First-principles data

Q: What does r2SCAN give for SrMgIn (P4/nmm)?
A: The states at the Fermi level is 0.56 per eV per atom.

Task: estimate the r2SCAN result for Al2RhZn (I-4m2).
Answer: states at the Fermi level 0.25 per eV per atom

Q: What does r²SCAN+rVV10 give for BaInRb2Sb2 (Pmc21)?
A: The states at the Fermi level is 0.25 per eV per atom.

Q: What does r2SCAN give for AlIn2Y3 (Cmmm)?
A: The states at the Fermi level is 0.42 per eV per atom.

Q: What does r2SCAN give for O4PdRh (Fdd2)?
A: The states at the Fermi level is 0.19 per eV per atom.

Task: estimate the r2SCAN result for Au2Zn7Zr3 (R-3m).
Answer: states at the Fermi level 0.52 per eV per atom

Task: estimate the r2SCAN result for As3Ca2HfPt7 (I-4m2).
Answer: states at the Fermi level 0.29 per eV per atom

Task: estimate the r2SCAN result for Cu2NiSc8 (C2/m).
Answer: states at the Fermi level 0.57 per eV per atom

Q: What does r2SCAN give for Au4Pt (I4/m)?
A: The states at the Fermi level is 0.30 per eV per atom.

Task: estimate the r2SCAN result for Pt5ScSn5Zr4 (R3m).
Answer: states at the Fermi level 0.29 per eV per atom

Task: estimate the r2SCAN result for Al3CuPd2 (P4/mmm).
Answer: states at the Fermi level 0.26 per eV per atom

Q: What does r2SCAN give for InMg2Si (P21/m)?
A: The states at the Fermi level is 0.26 per eV per atom.